crystal & space group & system & method & remark & result \\
\hline
zinc-blende GeSi & F-43m & Pb on Si's site, ordered model, neutral, 1e20 defects/cm³ & r2SCAN + T-matrix and Boltzmann transport & this method missed its lab check; the real, disordered material conducts heat much less well & mean rate of pure mass-difference scattering of phonons by defects at 0.5 THz 0.064 ns⁻¹; mean rate of pure mass-difference scattering of phonons by defects at 1 THz 1.5 ns⁻¹; mean rate of pure mass-difference scattering of phonons by defects at 1.5 THz 17 ns⁻¹; mean rate of pure mass-difference scattering of phonons by defects at 2 THz 220 ns⁻¹; mean rate of pure mass-difference scattering of phonons by defects at 3 THz 55 ns⁻¹; mean rate of pure mass-difference scattering of phonons by defects at 4 THz 39 ns⁻¹ \\
gallium(III) arsenide (GaAs) & - & Cl incorporated on the As sublattice (Cl_{As}), neutral, Cl relaxed off-center, defect concentration 1 × 10²⁰ cm⁻³ & PBEsol (partly with r2SCAN force constants) + T-matrix and Boltzmann transport & the same calculation in r2SCAN missed its lab check; rough, as an atom is too loosely held to be harmonic & mean rate of pure mass-difference scattering of phonons by defects at 0.5 THz 0.0042 ns⁻¹; mean rate of pure mass-difference scattering of phonons by defects at 1 THz 0.077 ns⁻¹; mean rate of pure mass-difference scattering of phonons by defects at 1.5 THz 0.56 ns⁻¹; mean rate of pure mass-difference scattering of phonons by defects at 2 THz 3.3 ns⁻¹; mean rate of pure mass-difference scattering of phonons by defects at 3 THz 10 ns⁻¹; mean rate of pure mass-difference scattering of phonons by defects at 4 THz 2.9 ns⁻¹ \\
aluminum nitride (AlN) & - & Ge incorporated on the Al sublattice (Ge_{Al}), defect charge -1, concentration 1e20 cm⁻³, carrier-phonon scattering not included & PBEsol (partly with r2SCAN force constants) + T-matrix and Boltzmann transport & the same calculation in r2SCAN missed its lab check on dopants that give free carriers & mean rate of pure mass-difference scattering of phonons by defects at 2 THz 0.46 ns⁻¹; mean rate of pure mass-difference scattering of phonons by defects at 3 THz 3.2 ns⁻¹; mean rate of pure mass-difference scattering of phonons by defects at 4 THz 17 ns⁻¹; mean rate of pure mass-difference scattering of phonons by defects at 6 THz 150 ns⁻¹; mean rate of pure mass-difference scattering of phonons by defects at 8 THz 59 ns⁻¹; mean rate of pure mass-difference scattering of phonons by defects at 12 THz 50 ns⁻¹ \\
beta-SiC & - & Mn on C's site, charge +1, 2 unpaired electrons, Mn relaxed off the site, like an interstitial beside a vacancy, no free-carrier scattering, 1e20 defects/cm³ & HSE06 (partly with r2SCAN force constants) + T-matrix and Boltzmann transport & the same calculation in r2SCAN missed its lab check on dopants that give free carriers; leaves out scattering by the defect's spin or reorientation; from a small supercell, whose images affect the defect strongly & mean rate of pure mass-difference scattering of phonons by defects at 2 THz 0.17 ns⁻¹; mean rate of pure mass-difference scattering of phonons by defects at 3 THz 1.0 ns⁻¹; mean rate of pure mass-difference scattering of phonons by defects at 4 THz 4.4 ns⁻¹; mean rate of pure mass-difference scattering of phonons by defects at 6 THz 56 ns⁻¹; mean rate of pure mass-difference scattering of phonons by defects at 8 THz 120 ns⁻¹; mean rate of pure mass-difference scattering of phonons by defects at 12 THz 44 ns⁻¹ \\
germanium (Ge) & - & substitutional Cr atom (Cr_{Ge}), charge state -1, 3 unpaired electrons, free-carrier scattering neglected, defect concentration 1 × 10²⁰ cm⁻³ & HSE06 (partly with r2SCAN force constants) + T-matrix and Boltzmann transport & the same calculation in r2SCAN missed its lab check on dopants that give free carriers; leaves out scattering by the defect's spin or reorientation; from a small supercell, whose images affect the defect strongly & mean rate of pure mass-difference scattering of phonons by defects at 0.5 THz 0.00084 ns⁻¹; mean rate of pure mass-difference scattering of phonons by defects at 1 THz 0.015 ns⁻¹; mean rate of pure mass-difference scattering of phonons by defects at 1.5 THz 0.093 ns⁻¹; mean rate of pure mass-difference scattering of phonons by defects at 2 THz 0.68 ns⁻¹; mean rate of pure mass-difference scattering of phonons by defects at 3 THz 3.3 ns⁻¹; mean rate of pure mass-difference scattering of phonons by defects at 4 THz 2.7 ns⁻¹ \\
indium gallium zinc oxide (ZnInGaO4) & R3m & Li incorporated on the Ga sublattice (Li_{Ga}), ordered host, 1×10²⁰ defects per cm³ in charge state -2, excluding free-carrier scattering & PBEsol (partly with r2SCAN force constants) + T-matrix and Boltzmann transport & the same calculation in r2SCAN missed its lab check on dopants that give free carriers; the real, disordered material conducts heat much less well & mean rate of pure mass-difference scattering of phonons by defects at 0.5 THz 0.0049 ns⁻¹; mean rate of pure mass-difference scattering of phonons by defects at 1 THz 0.072 ns⁻¹; mean rate of pure mass-difference scattering of phonons by defects at 1.5 THz 0.36 ns⁻¹; mean rate of pure mass-difference scattering of phonons by defects at 2 THz 0.95 ns⁻¹; mean rate of pure mass-difference scattering of phonons by defects at 3 THz 2.0 ns⁻¹; mean rate of pure mass-difference scattering of phonons by defects at 4 THz 6.1 ns⁻¹ \\
β-Ga2O3 & C2/m & H on O's site, threefold (two tetrahedral Ga neighbors) O site, charge +1, no free-carrier scattering, 1e20 defects/cm³ & PBEsol (partly with r2SCAN force constants) + T-matrix and Boltzmann transport & the same calculation in r2SCAN missed its lab check on dopants that give free carriers; the longest shear waves are probably too slow & mean rate of pure mass-difference scattering of phonons by defects at 1 THz 0.0038 ns⁻¹ \\
α-Al2O3 & R-3c & Sn on Al's site, charge -1, no free-carrier scattering, 1e20 defects/cm³ & r2SCAN + T-matrix and Boltzmann transport & this method missed its lab check on dopants that give free carriers & mean rate of pure mass-difference scattering of phonons by defects at 2 THz 1.1 ns⁻¹; mean rate of pure mass-difference scattering of phonons by defects at 3 THz 9.9 ns⁻¹; mean rate of pure mass-difference scattering of phonons by defects at 4 THz 90 ns⁻¹; mean rate of pure mass-difference scattering of phonons by defects at 6 THz 160 ns⁻¹; mean rate of pure mass-difference scattering of phonons by defects at 8 THz 78 ns⁻¹; mean rate of pure mass-difference scattering of phonons by defects at 12 THz 43 ns⁻¹ \\
c-boron phosphide & - & Mo incorporated on the B sublattice (Mo_{B}), defect charge -1, concentration 1e20 cm⁻³, carrier-phonon scattering not included & PBEsol (partly with r2SCAN force constants) + T-matrix and Boltzmann transport & the same calculation in r2SCAN missed its lab check on dopants that give free carriers; from a small supercell, whose images affect the defect strongly & mean rate of pure mass-difference scattering of phonons by defects at 1.5 THz 0.34 ns⁻¹; mean rate of pure mass-difference scattering of phonons by defects at 2 THz 1.3 ns⁻¹; mean rate of pure mass-difference scattering of phonons by defects at 3 THz 12 ns⁻¹; mean rate of pure mass-difference scattering of phonons by defects at 4 THz 120 ns⁻¹; mean rate of pure mass-difference scattering of phonons by defects at 6 THz 130 ns⁻¹; mean rate of pure mass-difference scattering of phonons by defects at 8 THz 72 ns⁻¹ \\